First-principles data

[transition-state theory on r2SCAN+rVV10 with PBEsol's prefactor] isolated Al adatom at an Ti-alloyed A-type step edge on Al(111) (Ti in alternate edge sites) (remark: this method missed its lab check on barriers; probably depends on the cell's size; the slab's magnetism may be an artefact; the added element's arrangement is assumed; the prefactor is assumed, and may be tenfold off; only a scale, as the barrier is under 3 kT): rate per path of descending the step by exchange (25 °C) = 9e+11 s⁻¹, rate per path of descending the step by exchange (100 °C) = 1.4e+12 s⁻¹, rate per path of descending the step by exchange (250 °C) = 2.2e+12 s⁻¹, rate per path of descending the step by exchange (400 °C) = 2.9e+12 s⁻¹
[transition-state theory on RPBE with PBEsol's prefactor] one Zr adatom at the triangular-microfaceted B step of the Pd(111) surface (remark: the same calculation in r2SCAN+rVV10 missed its lab check on barriers; the search for paths was incomplete; the adatom is metastable, as it's lower once it enters or rearranges the surface; a saddle lies slightly off the traced path; the slab's magnetism may be an artefact; the prefactor is assumed, and may be tenfold off; only a scale, as the barrier is under 3 kT): rate per path of descending the step by exchange (25 °C) = 2.4e+11 s⁻¹, rate per path of descending the step by exchange (100 °C) = 4e+11 s⁻¹, rate per path of descending the step by exchange (250 °C) = 7e+11 s⁻¹, rate per path of descending the step by exchange (400 °C) = 9.7e+11 s⁻¹
[transition-state theory on RPBE with PBEsol's prefactor] a single Zr adatom at an A step (with a square microfacet) of Pt(111) (remark: the same calculation in r2SCAN+rVV10 missed its lab check on barriers; the adatom is metastable, as it's lower once it enters or rearranges the surface; the prefactor is assumed, and may be tenfold off; only a scale, as the barrier is under 3 kT): rate per path of descending the step by exchange (25 °C) = 1e+12 s⁻¹, rate per path of descending the step by exchange (100 °C) = 1.2e+12 s⁻¹, rate per path of descending the step by exchange (250 °C) = 1.6e+12 s⁻¹, rate per path of descending the step by exchange (400 °C) = 1.8e+12 s⁻¹
[transition-state theory on r2SCAN+rVV10 with PBEsol's prefactor] one Ni adatom at the triangular-microfaceted B step of the Ru(0001) surface (remark: this method missed its lab check on barriers; the program warned about an electronic state; the slab's magnetism may be an artefact; the prefactor is assumed, and may be tenfold off): rate per path of descending the step by exchange (25 °C) = 0.059 s⁻¹, rate per path of descending the step by exchange (100 °C) = 34 s⁻¹, rate per path of descending the step by exchange (250 °C) = 49000 s⁻¹, rate per path of descending the step by exchange (400 °C) = 2.7e+06 s⁻¹
[transition-state theory on RPBE with r2SCAN+rVV10's prefactor] a single Ir adatom at an A step (with a square microfacet) of Au(111) (remark: the same calculation in r2SCAN+rVV10 missed its lab check on barriers; the adatom is metastable, as it's lower once it enters or rearranges the surface; the prefactor is assumed, and may be tenfold off; only a scale, as the barrier is under 3 kT): rate per path of descending the step by exchange (25 °C) = 2.4e+12 s⁻¹, rate per path of descending the step by exchange (100 °C) = 2.5e+12 s⁻¹, rate per path of descending the step by exchange (250 °C) = 2.6e+12 s⁻¹, rate per path of descending the step by exchange (400 °C) = 2.7e+12 s⁻¹
[transition-state theory on r2SCAN+rVV10] one Au adatom at the triangular-microfaceted B step of the Mg(0001) surface (remark: this method missed its lab check on barriers; the adatom is metastable, as it's lower once it enters or rearranges the surface; the prefactor is assumed, and may be tenfold off; only a scale, as the barrier is under 3 kT): rate per path of descending the step by exchange (25 °C) = 7e+11 s⁻¹, rate per path of descending the step by exchange (100 °C) = 8.2e+11 s⁻¹, rate per path of descending the step by exchange (250 °C) = 9.7e+11 s⁻¹, rate per path of descending the step by exchange (400 °C) = 1.1e+12 s⁻¹
[transition-state theory on r2SCAN+rVV10 with PBEsol's prefactor] a single Mo adatom at a close-packed step of Nb(110) (remark: this method missed its lab check on barriers; the adatom is metastable, as it's lower once it enters or rearranges the surface; the slab's magnetism may be an artefact; the prefactor is assumed, and may be tenfold off; only a scale, as the barrier is under 3 kT): rate per path of descending the step by exchange (400 °C) = 8.9e+10 s⁻¹
[transition-state theory on RPBE with PBEsol's prefactor] single Cu adatom at an A step (with a square microfacet) of Hf(0001) (remark: the same calculation in r2SCAN+rVV10 missed its lab check on barriers; the slab's magnetism may be an artefact; the prefactor is assumed, and may be tenfold off): rate per path of descending the step by exchange (25 °C) = 0.00010 s⁻¹, rate per path of descending the step by exchange (100 °C) = 0.19 s⁻¹, rate per path of descending the step by exchange (250 °C) = 1000 s⁻¹, rate per path of descending the step by exchange (400 °C) = 120000 s⁻¹
[transition-state theory on r2SCAN+rVV10] single Hf adatom at an A step (with a square microfacet) of Os(0001) (remark: this method missed its lab check on barriers; the program warned about an electronic state; the prefactor is assumed, and may be tenfold off): rate per path of descending the step by exchange (25 °C) = 8.8e-05 s⁻¹, rate per path of descending the step by exchange (100 °C) = 0.17 s⁻¹, rate per path of descending the step by exchange (250 °C) = 950 s⁻¹, rate per path of descending the step by exchange (400 °C) = 110000 s⁻¹
[transition-state theory on PBEsol] one Zr adatom at the triangular-microfaceted B step of the Rh(111) surface (remark: the same calculation in r2SCAN+rVV10 missed its lab check on barriers; the prefactor is assumed, and may be tenfold off): rate per path of descending the step by exchange (25 °C) = 6.8e+06 s⁻¹, rate per path of descending the step by exchange (100 °C) = 8.7e+07 s⁻¹, rate per path of descending the step by exchange (250 °C) = 1.6e+09 s⁻¹, rate per path of descending the step by exchange (400 °C) = 8e+09 s⁻¹
[transition-state theory on RPBE] a single Pd adatom at an A step (with a square microfacet) of Co(0001) (remark: the same calculation in r2SCAN+rVV10 missed its lab check on barriers; the prefactor is assumed, and may be tenfold off): rate per path of descending the step by exchange (25 °C) = 120000 s⁻¹, rate per path of descending the step by exchange (100 °C) = 3.2e+06 s⁻¹, rate per path of descending the step by exchange (250 °C) = 1.4e+08 s⁻¹, rate per path of descending the step by exchange (400 °C) = 1.1e+09 s⁻¹
[transition-state theory on r2SCAN+rVV10 with PBEsol's prefactor] single Fe adatom at a close-packed step on vicinal V(110) (remark: this method missed its lab check on barriers; the adatom is metastable, as it's lower once it enters or rearranges the surface; functionals disagree on its spin; the prefactor is assumed, and may be tenfold off): rate per path of descending the step by exchange (25 °C) = 1.1e+07 s⁻¹, rate per path of descending the step by exchange (100 °C) = 1.4e+08 s⁻¹, rate per path of descending the step by exchange (250 °C) = 2.5e+09 s⁻¹, rate per path of descending the step by exchange (400 °C) = 1.3e+10 s⁻¹